Compound  Symmetry  Case  Theory  Result
Ta  Im-3m  Y substituting for Ta, 6.25% Y  r²SCAN+SOC  DOS near EF (about ±0.4 eV) 1.302 states/eV per atom
Pt4NiCu4  I4/mmm  (001) surface, 5.5 Å film  PET-OMat-S (machine-learned potential)  surface formation energy 1.8 J m-2
Sr₃LaTaAl₃O₁₂  Amm2  tin-for-aluminum substitution (SnAl) (site 2 of 2), site fraction 1/6  GGA-PBEsol  DOS near EF (about ±0.4 eV) 0.344 states/eV per atom
Cu2ZnSnS4  I-42m  Hg substituting for Zn, 1 in 4  r²SCAN  length of lattice vector a 5.447 angstrom; lattice parameter c 10.88 angstrom; average distance from the dopant site to its 4 nearest neighbors 2.543 angstrom; change in average atomic volume 1.911 %